Formula, Space group, Case, Theory, Mean density of states in a window of roughly ±0.4 eV centred on EF [states/eV per atom]
Nb4W2RuCu, No. 166, "neutral Nb vacancy defect (v_Nb) (next to 3 Cu, 1 Ru and 4 W), supercell size: 32 atoms", DFT (r2SCAN), 0.591